Calculated properties

With DFT (PBEsol), we obtain for tetragonal RuInSn in P4/mbm, no. 127 a formation energy of -0.12 eV per atom. With DFT-LDA, we obtain for neutral O in an interstitial position in rhombohedral BaPt2CuGa4 in R-3m, no. 166 (32 atoms per supercell) a density of states within about 0.4 eV of the Fermi level of 0.394 states/eV per atom. Calculations on rhombohedral Ba2NF (10-10) in R-3m, no. 166 (slab thickness = 10.2 Å) with PBEsol+D3(BJ) yield a computed band gap of 0.00 eV. Calculations on tetragonal Pb3SnS2Se2 (110) in P4/mmm, no. 123 (slab thickness = 11.9 Å) with HSE06 hybrid DFT yield an ionization potential of 4.67 eV. Calculations on TiRhSi in Pnma with PET-OMat-S (machine-learned potential) yield a bulk modulus of 181 GPa. Calculations on a neutral Ge-on-Ni antisite in Sr3Ni4Ge4 in I-43m (33-atom cell, from the pure elements) with r2SCAN meta-GGA yield a formation energy of 0.86 eV. With HSE06 hybrid DFT, we obtain for the neutral Zn vacancy in tetragonal MoPd6Zn in P4/mmm, no. 123 (32 atoms per supercell) a density of states within about 0.4 eV of the Fermi level of 0.370 states/eV per atom. Calculations on the neutral O vacancy (next to 1 B and 1 P) in trigonal SrBPO5 in P3121, no. 152 (vs. pure elements, 24 atoms/cell) with WC (remark: doubtful: it includes the strain energy of another functional's geometry) yield a formation energy of 4.83 eV. With WC, we obtain for tetragonal Cu2Al5 (101) in I4/mmm, no. 139 (slab thickness = 8.3 Å) (remark: doubtful) a density of states within about 0.2 eV of the Fermi level of 0.344 states/eV per atom. Calculations on a neutral In-on-B antisite defect in monoclinic InAl2BP4 in Pm, no. 6 (32 atoms per supercell) with r²SCANh yield a computed widest gap near the Fermi level of 1.623 eV and a computed gap between filled and empty levels of 1.623 eV. Calculations on orthorhombic NaCdAs (001) in Pnma, no. 62 (slab thickness = 12.0 Å) with HSE06 hybrid DFT yield a computed smallest direct gap of 0.477 eV. With DFT (PBEsol), we obtain for orthorhombic HfTi2N2 (100) in Immm, no. 71 (slab thickness = 4.6 Å) a work function of 3.33 eV. With r2SCAN meta-GGA, we obtain for rhombohedral Fe4CoAl2 in R-3m, no. 166 a density of states within about 0.4 eV of the Fermi level of 0.627 states/eV per atom, a spin polarisation near the Fermi level of -37.07 % and a largest spin moment on one atom of 2.712 μB. Calculations on tetragonal SrMg2Ir2 (100) in I4/mmm, no. 139 (slab thickness = 10.9 Å) with revTPSS yield a computed band gap of 0.00 eV. With DFT-LDA, we obtain for tetragonal Np2Pt2In (100) in P4/mbm, no. 127 (slab thickness = 7.6 Å) (remark: not the ground state; doubtful: it includes the strain energy of another functional's geometry) a surface energy of 1.79 J/m². Calculations on tetragonal KCeSe4 (100) in P4/nbm, no. 125 (slab thickness = 9.4 Å) with DFT (PBEsol) yield a spin polarisation near the Fermi level of 84.66 % and a largest spin moment on one atom of 0.859 μB. With PET-OMat-S (machine-learned potential), we obtain for orthorhombic ordered Zr0.25Ti0.75N in Pmmm, no. 47 a volume of 10.3 Å³ per atom. With MACE-MPA-0 (machine-learned potential), we obtain for neutral C in an interstitial position in orthorhombic Y3Co2Al9 in Immm, no. 71 (vs. pure elements, 28 atoms/cell) a formation energy of 0.29 eV. With r2SCAN meta-GGA, we obtain for rhombohedral K2InTiCl6 in R-3, no. 148 a volume of 29.6 Å³ per atom. With DFT (PBEsol), we obtain for orthorhombic Ti3Ir2NiGaSi2 in Amm2, no. 38 a density of states within about 0.4 eV of the Fermi level of 0.616 states/eV per atom, a shear modulus (Hill average) of 90.81 GPa, a Young's modulus (Hill average) of 237.4 GPa, a highest zone-centre vibration of the computed cell of 377.5 cm⁻¹, an energy of mixing from Ti3Ir2NiGa3 and Ti3Ir2NiSi3 in the P-62m structure of -13.73 meV/atom and a Poisson's ratio (Hill average) of 0.307. Calculations on neutral C in an interstitial position in orthorhombic Fe2CoNi3 in Cmmm, no. 65 (36 atoms per supercell) with HSE06 hybrid DFT yield a density of states within about 0.4 eV of the Fermi level of 0.279 states/eV per atom, a spin polarisation near the Fermi level of -17.41 %, a net spin moment of the cell of 60.65 μB and a largest spin moment on one atom of 3.347 μB. With optB86b-vdW, we obtain for rhombohedral Y8GaP3Se4 in R-3m, no. 166 a density of states within about 0.4 eV of the Fermi level of 0.305 states/eV per atom. Calculations on hexagonal Mg2MnNi3 (10-10) in P63/mmc, no. 194 (slab thickness = 4.2 Å) with DFT (PBEsol) yield a density of states within about 0.2 eV of the Fermi level of 0.808 states/eV per atom, a spin polarisation near the Fermi level of -26.63 % and a largest spin moment on one atom of 3.062 μB. Calculations on an atomically thin sheet of monoclinic HfZrTiS6 in Cm, no. 8 (2L) with r²SCAN+D3(BJ) yield an electron affinity of 5.64 eV.